Calculated properties

rhombohedral PbBi2Po4 in R-3m by r²SCAN+rVV10 → heat of formation -0.21 eV atom⁻¹